tetragonal Al<sub>3</sub>Ti in No. 139, Br bound to the Ti vacancy | RPBE on rescaled r²SCAN geometries (remark: not checked against measurements) | log10 of the vacancy concentration per host atom required to trap 50% of the Br at 100 °C: -45.0 | log10 of the vacancy concentration per host atom required to trap 50% of the Br at 400 °C: -25.0 | log10 of the vacancy concentration per host atom required to trap 50% of the Br at 800 °C: -15.7
OsAl in Pm-3m, Br trapped at a vacancy of Os | PBEsol on rescaled r²SCAN geometries (remark: not checked against measurements; the small cell strains the interstitial, raising its energy) | log10 of the vacancy concentration per host atom required to trap 50% of the Br at 100 °C: -82.3 | log10 of the vacancy concentration per host atom required to trap 50% of the Br at 400 °C: -46.1 | log10 of the vacancy concentration per host atom required to trap 50% of the Br at 800 °C: -29.3